{"compound": "ScAl₃", "space_group": "Pm3̄m", "system": "osmium substitutional on aluminum", "method": "DFT-r2SCAN", "net Bader charge of osmium [e]": -3.76, "atomic magnetic moment of osmium [Bohr magnetons]": 0, "relaxation volume ΔV_rel [Å³]": -3.1, "minimum Os-Al distance [angstrom]": 2.75, "minimum Os-Sc distance [angstrom]": 2.93}